First-principles data

Compound; Symmetry; Case; Functional; Remark; Result
α-Al; -; -; PBE; -; density of states within about 0.4 eV of the Fermi energy 0.423 states/eV per atom
trigonal NbW3S7Se; P3m1, #156; -; PBE; -; density of states within about 0.4 eV of the Fermi energy 0.190 states/eV per atom
HfMoN2; P-6m2; -; PBE+SOC; -; density of states within about 0.4 eV of the Fermi energy 0.553 states/eV per atom
tetragonal WCrO4; P-421m, #113; neutral Li interstitial defect (Li_i), 24 atoms/cell; PBEsol; doubtful: the average over energy may be far from the value at the Fermi level itself, and can even change the other way; "density of states within about 0.4 eV of the Fermi energy 0.233 states/eV per atom; spin polarization near the Fermi level 3.00 %"
LiMg7; P-6m2; Zr substituting for Li, 25% Zr; r2SCAN+D3(BJ); -; density of states within about 0.4 eV of the Fermi energy 0.404 states/eV per atom
trigonal HfTaNbC3; P3m1, #156; neutral H interstitial defect (H_i), 24 atoms/cell; PBEsol; -; density of states within about 0.4 eV of the Fermi energy 0.279 states/eV per atom
cubic Na; Pm-3n, #223; -; r2SCAN; -; density of states within about 0.4 eV of the Fermi energy 0.453 states/eV per atom
H-phase Ti2CS; -; neutral missing Ti atom (v_Ti), 32 atoms/cell; PBEsol; -; density of states within about 0.4 eV of the Fermi energy 0.321 states/eV per atom
tetragonal Li2MgBi; P4/mmm, #123; -; PBE; -; density of states within about 0.4 eV of the Fermi energy 0.262 states/eV per atom
Ti2TaMoSi4; Pmm2; -; LDA; -; density of states within about 0.4 eV of the Fermi energy 0.519 states/eV per atom
trigonal TiNbAlC; P-3m1, #164; -; revPBE; -; density of states within about 0.4 eV of the Fermi energy 0.337 states/eV per atom
Ti3Hf2C2N3; I4/mmm; -; PBEsol; -; density of states within about 0.4 eV of the Fermi energy 0.350 states/eV per atom
cubic LiPtGa2; Fm-3m, #225; Mg on the Ga site (Mg_Ga), sublattice concentration 1/16; PBE; -; density of states within about 0.4 eV of the Fermi energy 0.233 states/eV per atom
trigonal HfTi2N3; P-3m1, #164; neutral missing N atom (v_N) (next to 3 Hf and 3 Ti), 24 atoms/cell; PBEsol; -; density of states within about 0.4 eV of the Fermi energy 0.401 states/eV per atom
hexagonal CrTaSe4; P-6m2, #187; neutral F interstitial defect (F_i), 24 atoms/cell; PBEsol; -; "density of states within about 0.4 eV of the Fermi energy 0.649 states/eV per atom; spin polarization near the Fermi level 18.89 %; total spin magnetic moment of the cell 7.596 μ_B; largest atomic spin magnetic moment 2.487 μ_B"
monoclinic ZrSnSe4; P2/m, #10; -; vdW-DF-C09; -; density of states within about 0.4 eV of the Fermi energy 0.256 states/eV per atom
monoclinic TaNb2CN2; C2, #5; +2.4% biaxial strain in the (100) plane, indexed on the ordered cell; LDA; -; density of states within about 0.4 eV of the Fermi energy 0.409 states/eV per atom
orthorhombic NbWMo2S8; Pmm2, #25; neutral missing S atom (v_S) (site 4 of 4), 24 atoms/cell; GFN1-xTB (tight binding); -; density of states within about 0.4 eV of the Fermi energy 0.198 states/eV per atom
orthorhombic Ag6InSn; Pmm2, #25; neutral In on the Ag site (In_Ag) (site 1 of 4), 32 atoms/cell; revPBE; -; density of states within about 0.4 eV of the Fermi energy 0.324 states/eV per atom
fcc In; -; -; PBE; -; density of states within about 0.4 eV of the Fermi energy 0.444 states/eV per atom
TaWSi4; C2/m; neutral Si vacancy (next to 5 Si, 2 Ta and 3 W), 36-atom cell; PBE; -; density of states within about 0.4 eV of the Fermi energy 0.326 states/eV per atom
tetragonal YRu2Si2; I4/mmm, #139; neutral Ru interstitial (Ru_i), 25 atoms/cell; rev-vdW-DF2; -; density of states within about 0.4 eV of the Fermi energy 0.495 states/eV per atom
AlCu; R-3m; Sn substituting for Al, 1 in 16; PBE; -; density of states within about 0.4 eV of the Fermi energy 0.329 states/eV per atom
Sb4SeS2Te3; Cm; -; rSCAN; -; density of states within about 0.4 eV of the Fermi energy 0.269 states/eV per atom